Q: What does r2SCAN give for Bi₃InSe₆ in P2₁/m (remark: doubtful: it includes the strain energy of another functional's geometry)?
A: The ΔHf is -0.40 eV/atom.

Q: What does r2SCAN give for the (100) surface plane of AgCuIn₂Te₄ in I4̄2m (thickness t = 6.3 Å)?
A: The surface formation energy is 0.65 J/m2.

Task: estimate the LAK result for CrAl in Fd-3m.
Answer: maximum atom-resolved spin moment 3.095 Bohr magnetons

Task: estimate the SevenNet-l3i5 (machine-learned potential) result for a neutral nickel monovacancy (next to 4 Cu and 8 Ni) in Ni₃Cu in Cmmm (32-atom cell, Ni-rich growth conditions).
Answer: formation energy 1.16 eV

Task: estimate the HSE06 result for the (110) surface plane of Cs₄TlCl₅ in I4 (thickness t = 15.1 Å).
Answer: electron affinity χ 0.68 eV

Task: estimate the r2SCAN result for a neutral B interstitial in Ti3MoSi4 in Cmc21 (32-atom cell).
Answer: average DOS within approximately ±0.4 eV of the Fermi level 0.529 states/eV per atom

Q: What does HSE06 give for a (100) film of LaPtAuSi2 (about 11 Å thick (on the ordered crystal's own axes), with Cu for the outermost Au)?
A: The calculated band gap Eg is 0.00 eV.

Q: What does r2SCAN give for a two-dimensional (2D) nanosheet of Zr₂TaS₆ in C2/m (2L)?
A: The average DOS within approximately ±0.2 eV of the Fermi level is 0.333 states/eV per atom.

Task: estimate the r2SCAN result for a neutral Sc-on-Mg antisite in MgSc2Ru4Al in P4/mmm (32-atom cell).
Answer: average DOS within approximately ±0.4 eV of the Fermi level 0.900 states/eV per atom

Q: What does r2SCAN give for the (010) surface of MgY3Pd2CuAl2 in Amm2 (18.5 Å film)?
A: The surface formation energy is 1.49 J/m2.

Q: What does PBEsol+DMFT give for a neutral copper monovacancy (site 2 of 2) in Cu₃AlS₄ in I4̄2m (simulation box of 40 atoms)?
A: The largest screened d-shell local moment in the paramagnetic phase is 0.042 Bohr magnetons and the max. d-shell μ_inst is 0.515 Bohr magnetons.

Task: estimate the TM result for the (010) surface plane of SrRh₂Bi₂ in P2₁/m (thickness t = 9.5 Å).
Answer: average DOS within approximately ±0.2 eV of the Fermi level 0.727 states/eV per atom